SrPtZn [P4/nmm, #129], (100) face, 4.3 Å slab by DFT-HSE06 -> work function φ 2.6 eV
ScSeS [P-1], (100) surface, 11.2 Å film by DFT-PBEsol (remark: doubtful: the k-mesh, or the interpolation on it, may be too coarse) -> work function φ 4.7 eV
Sc2O [I41/amd, #141], (100) face, 10.9 Å slab by DFT-HSE06 -> work function φ 2.5 eV
Pt5Pd3 [P4/mmm, #123], (110) face, 9.8 Å slab by r2SCAN+rVV10 -> work function φ 5.5 eV
LaZr2Sn [Cmcm, #63], (001) face, 4.4 Å slab by DFT-PBEsol -> work function φ 3.3 eV
CaSc4Zn5 [P4/mmm, #123], (101) face, 9.9 Å slab by DFT-HSE06 -> work function φ 3.4 eV
CaRhIrSn2 [P4/nmm, #129], (100) face, 8.8 Å slab by DFT-PBEsol -> work function φ 4.1 eV
ZrIr2Zn [Fm-3m, #225], (110) face, 6.6 Å slab by DFT-PBEsol -> work function φ 4.6 eV
Ni3AuSb8 [R-3], (0001) surface, 3.6 Å film by BEEF-vdW -> work function φ 4.4 eV
CaMgLa2 [P4/mmm, #123], (110) face, 8.5 Å slab by WC -> work function φ 2.1 eV
MoPt3Pd3 [P63/m], (0001) surface, 6.7 Å film by DFT-PBEsol -> work function φ 5.3 eV
MgAgBi [F-43m, #216], (110) face, 16.4 Å slab by DFT-r2SCAN -> work function φ 4.1 eV
Mg2Sn5 [P4/mbm, #127], (100) face, 5.2 Å slab by DFT-HSE06 -> work function φ 4.2 eV
Ti2IrGe2 [C2/m], (001) surface, 8.4 Å film by TM -> work function φ 4.1 eV
ScRu2Ga2 [P4/mbm], (100) surface, 3.5 Å film by DFT-r2SCAN -> work function φ 4.3 eV
BaIrNiAs2 [I-4m2, #119], (100) face, 10.0 Å slab by DFT-HSE06 -> work function φ 3.5 eV